Calculated properties

| Formula | Case | Functional | Remark | Result |
|---|---|---|---|---|
| Cl-adsorbed RuAl(110) (θ = 16.0 Cl/nm², initially adsorbate-free surface) | reaction HCl(g) → Cl(surface) + 1/2 H2(g), periodic surface cell, 1.00 nm² in area | rev-vdW-DF2//r2SCAN+rVV10 | r2SCAN+rVV10 missed its lab check; a rebuilt layer, which a real surface needn't reach; r2SCAN+rVV10's magnetism here may be an artefact | mean reaction energy (from zero up to this coverage) -0.97 eV |
| S-adsorbed NiSi(010) (10.6 atoms/nm² on the bare surface, Pnma setting with b shortest) | reaction S(g) → S(surface), periodic surface cell, 1.13 nm² in area | RPBE//r2SCAN+rVV10 | not checked against measurements; a rebuilt layer, which a real surface needn't reach; the starting surface has a lower form | mean reaction energy (from zero up to this coverage) -3.79 eV |
| initially bare GaAs(110), after adsorbing 8.9 O per nm² | reaction 1/2 O2(g) → O(surface), 1.35 nm² cell | HSE06//r2SCAN+rVV10 | r2SCAN+rVV10 missed its lab check on metals; a rebuilt layer, which a real surface needn't reach | mean reaction energy (from zero up to this coverage) -2.39 eV; mean reaction energy (from 4.4 per nm² up to this coverage) -2.37 eV |
| initially bare GaN(10-10), after replacing 2 N by 3 O at 4.1 places per nm² | reaction 2 N(surface) + 3 H2O(g) → 3 O(surface) + 2 NH3(g), 0.99 nm² cell | HSE06//r2SCAN+rVV10 | not checked against measurements | mean reaction energy (from zero up to this coverage) -2.69 eV; mean reaction energy (from 3.0 per nm² up to this coverage) -2.54 eV |
| rearranged bare monoclinic ZrO$_{2}$(001) after replacement of 0.9 O/nm² with 2 Br each | reaction O(surface) + 2 HBr(g) → 2 Br(surface) + H2O(g), periodic surface cell, 1.07 nm² in area | HSE06//r2SCAN+rVV10 | not checked against measurements | mean reaction energy (from zero up to this coverage) -2.61 eV |
| α-quartz SiO2(10-10) with 7.6 vicinal silanols per nm², after adsorbing 6.1 HCl per nm² | reaction HCl(g) → HCl(surface, split or whole), 1.31 nm² cell | r2SCAN+rVV10 | not checked against measurements | mean reaction energy (from zero up to this coverage) -0.42 eV; mean reaction energy (from 4.6 per nm² up to this coverage) -0.34 eV |
| initially bare Ta(110), after adsorbing 9.8 O per nm² | reaction O(g) → O(surface), 0.92 nm² cell | r2SCAN+rVV10 | this method missed its lab check | mean reaction energy (from zero up to this coverage) -8.00 eV |
| O-adsorbed Rh(111) (θ = 24.1 O/nm², initially adsorbate-free surface) | reaction H2O(g) → O(surface) + H2(g), periodic surface cell, 0.75 nm² in area | rev-vdW-DF2//r2SCAN+rVV10 | r2SCAN+rVV10 missed its lab check; a rebuilt layer, which a real surface needn't reach; r2SCAN+rVV10's magnetism here may be an artefact | mean reaction energy (from zero up to this coverage) 1.12 eV |
| initially clean diamond(100)-(2×1) with symmetric dimers after adsorption of 7.9 Cl atoms per nm² | reaction 1/2 Cl2(g) → Cl(surface), periodic surface cell, 1.01 nm² in area | rev-vdW-DF2//r2SCAN+rVV10 | r2SCAN+rVV10 missed its lab check on metals; r2SCAN+rVV10's magnetism here may be an artefact | mean reaction energy (from zero up to this coverage) -2.03 eV; mean reaction energy (from 4.0 per nm² up to this coverage) -1.92 eV |
| pristine rutile GeO$_{2}$(110) after substitution of 2 Br for each of 1.9 O/nm² | reaction O(surface) + Br2(g) → 2 Br(surface) + 1/2 O2(g), periodic surface cell, 1.07 nm² in area | r2SCAN+rVV10 | not checked against measurements; sensitive to the slab's thickness | mean reaction energy (from zero up to this coverage) 0.14 eV |
| initially bare WO$_{3}$(001) (monoclinic phase) + 0.9 HBr/nm² adsorbed | reaction HBr(g) → HBr(surface, split or whole), periodic surface cell, 1.08 nm² in area | HSE06//r2SCAN+rVV10 | not checked against measurements | mean reaction energy (from zero up to this coverage) -0.29 eV |
| initially bare Au(111), after adsorbing 6.9 O per nm² | reaction 1/2 O2(g) → O(surface), 0.87 nm² cell | r2SCAN+rVV10 | this method missed its lab check; a rebuilt layer, which a real surface needn't reach | mean reaction energy (from zero up to this coverage) -0.19 eV; mean reaction energy (from 4.6 per nm² up to this coverage) -0.30 eV |
| initially bare AlN(10-10), after adsorbing 9.7 HCl per nm² | reaction HCl(g) → HCl(surface, split or whole), 0.93 nm² cell | HSE06//r2SCAN+rVV10 | not checked against measurements; a rebuilt layer, which a real surface needn't reach | mean reaction energy (from 6.5 per nm² up to this coverage) -0.37 eV |
| rutile SnO$_{2}$ (110), bare to start, with adsorbed H at 1.6 per nm² | reaction 1/2 H2(g) → H(surface), periodic surface cell, 1.29 nm² in area | r2SCAN+rVV10 | not checked against measurements; electrons probably enter the slab's conduction band, so it's sensitive to the cell and method; sensitive to the slab's thickness | mean reaction energy (from zero up to this coverage) -1.09 eV |
| Ge(100)-(2×1), with one H on each dimer atom, after adsorbing 0.8 O per nm² | reaction O(g) → O(surface), 1.28 nm² cell | r2SCAN+rVV10 | this method missed its lab check on metals | mean reaction energy (from zero up to this coverage) -5.33 eV |
| initially bare 4H-SiC(11$\bar{2}$0) after adsorption of 11.2 H per nm² | reaction 1/2 H2(g) → H(surface), periodic surface cell, 1.07 nm² in area | HSE06//r2SCAN+rVV10 | r2SCAN+rVV10 missed its lab check on metals | mean reaction energy (from zero up to this coverage) -1.30 eV; mean reaction energy (from 7.5 per nm² up to this coverage) -1.31 eV |